{"formula": "amorphous Ga2O3", "case": "Ga atom (neighbours O at 1.83, 1.84 and 1.91 Å; H at 1.58 Å; nearest metal Ga at 3.04 Å; 1.58 Å from the defect) at an O vacancy holding one H (charge 0; as H on metal; the missing O was bonded to 3 Ga; nearest metals Ga at 2.2 Å, Ga at 2.4 Å, Ga at 2.6 Å, Ga at 3.1 Å and Ga at 3.3 Å)", "xc": "LAK on r2SCAN geometries", "remark": "not checked against measurements; a learned potential made the glass; the isotropic part lacks core polarization; this form is never the stable one in HSE06", "isotropic ⁶⁹Ga hyperfine coupling [MHz]": 13.7, "principal ⁶⁹Ga hyperfine value (smallest in size) [MHz]": 8.3, "principal ⁶⁹Ga hyperfine value (middle in size) [MHz]": 8.4, "principal ⁶⁹Ga hyperfine value (largest in size) [MHz]": 24.5}
{"formula": "amorphous InGaZnO4 generated with a cooling rate of 270 K/ps", "case": "Ga atom (neighbours O at 1.87, 1.90 and 1.91 Å; nearest metal Zn at 2.81 Å; 1.32 Å from the defect) with the most spin in its sphere at an O vacancy (charge +1; the missing O was bonded to 2 In and 1 Ga; nearest metals Ga at 1.3 Å, In at 2.3 Å, In at 3.0 Å, Zn at 3.1 Å and Zn at 3.6 Å)", "xc": "HSE06 on r2SCAN geometries", "remark": "not checked against measurements; a learned potential made the glass; it may ionize in a larger cell; this method's Ga and In couplings were 30 to 70% too small in two measured radicals; the isotropic part lacks core polarization; this form is never the stable one in HSE06", "isotropic ⁶⁹Ga hyperfine coupling [MHz]": 3028, "principal ⁶⁹Ga hyperfine value (smallest in size) [MHz]": 2957, "principal ⁶⁹Ga hyperfine value (middle in size) [MHz]": 2960, "principal ⁶⁹Ga hyperfine value (largest in size) [MHz]": 3167}
{"formula": "a-GaZnO (Ga:Zn = 5:1)", "case": "Ga atom (neighbours O at 1.86, 1.86, 1.88 and 1.89 Å; nearest metal Ga at 3.09 Å; 4.24 Å from the defect) at an O vacancy (charge +1; the missing O was bonded to 2 Ga and 2 Zn; nearest metals Ga at 1.8 Å, Zn at 2.0 Å, Zn at 2.2 Å, Ga at 2.3 Å and Ga at 3.2 Å)", "xc": "LAK on r2SCAN geometries", "remark": "not checked against measurements; a learned potential made the glass; the isotropic part lacks core polarization; this form is never the stable one in HSE06", "isotropic ⁶⁹Ga hyperfine coupling [MHz]": 78.8, "principal ⁶⁹Ga hyperfine value (smallest in size) [MHz]": 76.5, "principal ⁶⁹Ga hyperfine value (middle in size) [MHz]": 76.7, "principal ⁶⁹Ga hyperfine value (largest in size) [MHz]": 83.3}
{"formula": "amorphous In-Ga oxide (In:Ga = 1:5)", "case": "Ga atom (neighbours O at 1.83, 1.84, 1.88 and 1.94 Å; nearest metal Ga at 2.80 Å; 2.63 Å from the defect) at interstitial H (charge 0; as H on metal; nearest metals Ga at 2.1 Å, Ga at 2.1 Å, Ga at 2.6 Å, Ga at 3.0 Å and Ga at 3.1 Å)", "xc": "LAK on r2SCAN geometries", "remark": "a learned potential made the glass; the isotropic part lacks core polarization; this form is never the stable one in HSE06", "isotropic ⁶⁹Ga hyperfine coupling [MHz]": -28.2, "principal ⁶⁹Ga hyperfine value (smallest in size) [MHz]": -27.5, "principal ⁶⁹Ga hyperfine value (middle in size) [MHz]": -27.9, "principal ⁶⁹Ga hyperfine value (largest in size) [MHz]": -29.1}
{"formula": "In-Ga-Zn oxide (amorphous, 2:1:2 metal atomic ratio)", "case": "Ga atom (neighbours O at 1.80, 1.83 and 1.84 Å; nearest metal Zn at 3.08 Å; 1.89 Å from the defect) at an O vacancy (charge +1; the missing O was bonded to 2 Ga and 1 Zn; nearest metals Ga at 1.6 Å, Ga at 1.9 Å, Zn at 2.1 Å, Zn at 3.0 Å and In at 3.2 Å)", "xc": "r²SCAN", "remark": "not checked against measurements; a learned potential made the glass; this method's Ga and In couplings were 30 to 70% too small in two measured radicals; the isotropic part lacks core polarization; this form is never the stable one in HSE06", "isotropic ⁶⁹Ga hyperfine coupling [MHz]": 313, "principal ⁶⁹Ga hyperfine value (smallest in size) [MHz]": 281, "principal ⁶⁹Ga hyperfine value (middle in size) [MHz]": 285, "principal ⁶⁹Ga hyperfine value (largest in size) [MHz]": 374}
{"formula": "amorphous In-Ga-Zn oxide (In:Ga:Zn = 1:3:2)", "case": "Ga atom (neighbours O at 1.82, 1.82 and 1.86 Å; nearest metal Zn at 2.93 Å; 1.79 Å from the defect) at an O vacancy (charge +1; the missing O was bonded to 1 In and 2 Ga; nearest metals Ga at 1.8 Å, Ga at 1.9 Å, In at 2.7 Å, Zn at 3.4 Å and In at 3.5 Å)", "xc": "HSE06 on r2SCAN geometries", "remark": "not checked against measurements; a learned potential made the glass; this method's Ga and In couplings were 30 to 70% too small in two measured radicals; the isotropic part lacks core polarization; this form is never the stable one in HSE06", "isotropic ⁶⁹Ga hyperfine coupling [MHz]": 803, "principal ⁶⁹Ga hyperfine value (smallest in size) [MHz]": 753, "principal ⁶⁹Ga hyperfine value (middle in size) [MHz]": 755, "principal ⁶⁹Ga hyperfine value (largest in size) [MHz]": 900}
{"formula": "a-GaZnO (Ga:Zn = 1:1)", "case": "Ga atom (neighbours O at 1.83, 1.88, 1.94 and 2.08 Å; nearest metal Ga at 2.72 Å; 1.84 Å from the defect) at an O vacancy (charge +1; the missing O was bonded to 2 Ga and 1 Zn; nearest metals Ga at 1.6 Å, Ga at 1.8 Å, Zn at 2.5 Å, Ga at 3.0 Å and Zn at 3.3 Å)", "xc": "LAK on r2SCAN geometries", "remark": "not checked against measurements; a learned potential made the glass; the isotropic part lacks core polarization; this form is never the stable one in HSE06", "isotropic ⁶⁹Ga hyperfine coupling [MHz]": 362, "principal ⁶⁹Ga hyperfine value (smallest in size) [MHz]": 321, "principal ⁶⁹Ga hyperfine value (middle in size) [MHz]": 326, "principal ⁶⁹Ga hyperfine value (largest in size) [MHz]": 439}
{"formula": "a-GaZnO (Ga:Zn = 2:1)", "case": "Ga atom (neighbours O at 1.84, 1.85, 1.85 and 1.90 Å; nearest metal Ga at 3.03 Å; 4.43 Å from the defect) at an O vacancy (charge +1; the missing O was bonded to 3 Ga; nearest metals Ga at 1.5 Å, Ga at 2.0 Å, Ga at 2.9 Å, Zn at 3.4 Å and Ga at 3.5 Å)", "xc": "HSE06 on r2SCAN geometries", "remark": "not checked against measurements; a learned potential made the glass; this method's Ga and In couplings were 30 to 70% too small in two measured radicals; the isotropic part lacks core polarization; this form is never the stable one in HSE06", "isotropic ⁶⁹Ga hyperfine coupling [MHz]": 42.3, "principal ⁶⁹Ga hyperfine value (smallest in size) [MHz]": 38.9, "principal ⁶⁹Ga hyperfine value (middle in size) [MHz]": 39.4, "principal ⁶⁹Ga hyperfine value (largest in size) [MHz]": 48.7}
{"formula": "amorphous Ga-Zn oxide (Ga:Zn = 1:2)", "case": "Ga atom (neighbours O at 1.85, 1.85, 1.85 and 1.87 Å; nearest metal Ga at 2.73 Å; 4.3 Å from the defect) at an O vacancy (charge +1; the missing O was bonded to 1 Ga and 3 Zn; nearest metals Ga at 2.0 Å, Zn at 2.2 Å, Zn at 2.3 Å, Zn at 2.7 Å and Zn at 3.3 Å)", "xc": "LAK on r2SCAN geometries", "remark": "not checked against measurements; a learned potential made the glass; the isotropic part lacks core polarization; this form is never the stable one in HSE06", "isotropic ⁶⁹Ga hyperfine coupling [MHz]": 46.3, "principal ⁶⁹Ga hyperfine value (smallest in size) [MHz]": 45.0, "principal ⁶⁹Ga hyperfine value (middle in size) [MHz]": 46.8, "principal ⁶⁹Ga hyperfine value (largest in size) [MHz]": 47.1}
{"formula": "In-Ga-Zn oxide (amorphous, 1:4:1 metal atomic ratio)", "case": "Ga atom (neighbours O at 1.85, 1.87, 1.88 and 1.95 Å; nearest metal Ga at 2.93 Å; 5.34 Å from the defect) at an O vacancy (charge +1; the missing O was bonded to 3 Ga; nearest metals Ga at 1.8 Å, Ga at 2.4 Å, Ga at 2.8 Å, Ga at 2.9 Å and Ga at 3.1 Å)", "xc": "HSE06 on r2SCAN geometries", "remark": "not checked against measurements; a learned potential made the glass; this method's Ga and In couplings were 30 to 70% too small in two measured radicals; the isotropic part lacks core polarization; this form is never the stable one in HSE06", "isotropic ⁶⁹Ga hyperfine coupling [MHz]": 47.0, "principal ⁶⁹Ga hyperfine value (smallest in size) [MHz]": 45.4, "principal ⁶⁹Ga hyperfine value (middle in size) [MHz]": 45.6, "principal ⁶⁹Ga hyperfine value (largest in size) [MHz]": 50.0}